First-principles data

| compound | symmetry | system | functional | remark | result |
|---|---|---|---|---|---|
| copper (Cu) | Fm3̄m | coherent (111) twin boundary, under 2% compressive biaxial strain in the plane | r²SCAN | rough | expansion normal to the fault plane 0.00 Å |
| CuPd | Pm3̄m | (112) antiphase boundary, with a shift of 1/2[11-1] | r²SCAN | rough | expansion normal to the fault plane 0.01 Å |
| titanium (Ti) | P6₃/mmc | deformation-type intrinsic stacking fault (I2) on (0001), under 2% tensile biaxial strain in the plane | r²SCAN | rough | expansion normal to the fault plane 0.10 Å |
| gallium antimonide (GaSb) | F4̄3m | intrinsic stacking fault (ISF) on (111), with 2×10²⁰ free electrons per cm³ | r²SCAN | - | expansion normal to the fault plane 0.023 Å |
| (110) generalized stacking fault at u = 0.5b (b = 1/2[11̄1]) in a bcc W₀.₂₅Ta₀.₇₅ random solid solution | - | without segregation | r²SCAN | rough | expansion normal to the fault plane 0.17 Å |
| aluminum arsenide (AlAs) | F4̄3m | intrinsic stacking fault (ISF) on (111) | r²SCAN | - | expansion normal to the fault plane 0.023 Å; potential energy offset for electrons across the fault, cation-face side minus anion-face side 0.049 eV |
| zinc(II) oxide (ZnO) | P6₃mc | (101̄0) IDB*, under 2% tensile biaxial strain in the plane | r²SCAN | - | expansion normal to the fault plane 0.054 Å |
| gallium(III) arsenide (GaAs) | F4̄3m | coherent (111) twin boundary, a rotation twin, under 3% compressive strain along the plane's normal, counting the work against that constant stress | r²SCAN | - | expansion normal to the fault plane 0.023 Å; potential energy offset for electrons across the fault, cation-face side minus anion-face side 0.000 eV |
| CdS | P63mc | prismatic stacking fault on (11-20), with a shift of 1/2[1-101] | r²SCAN | - | expansion normal to the fault plane 0.301 Å |
| germanium (Ge) | Fd3̄m | coherent (111) twin boundary, under 3% tensile strain along the plane's normal, counting the work against that constant stress | r²SCAN | - | expansion normal to the fault plane 0.003 Å |
| CuBe | Pm-3m | antiphase boundary on (110), with a shift of 1/2[1-11] | r²SCAN | rough | expansion normal to the fault plane 0.06 Å |
| Si | Fd-3m | coherent twin boundary on (111) | r²SCAN | - | expansion normal to the fault plane 0.016 Å |
| rhenium (Re) | P6₃/mmc | deformation-type intrinsic stacking fault (I2) on (0001), under 3% tensile strain along the plane's normal, counting the work against that constant stress | r²SCAN | rough | expansion normal to the fault plane 0.02 Å |
| beryllia (BeO) | P6₃mc | (101̄0) IDB*, under 2% tensile biaxial strain in the plane | r²SCAN | - | expansion normal to the fault plane 0.015 Å |
| beryllium selenide (BeSe) | F4̄3m | (110) antiphase domain boundary with a lateral shift, after sliding sideways from the ideal structure | r²SCAN | - | expansion normal to the fault plane 0.252 Å |
| 0.5 point of the 1/3[11̄00] slip path on (0001) in random hcp Ru₀.₉₁₇Al₀.₀₈₃ | - | without segregation | r²SCAN | this method probably overstates the magnetism; rough | expansion normal to the fault plane 0.09 Å |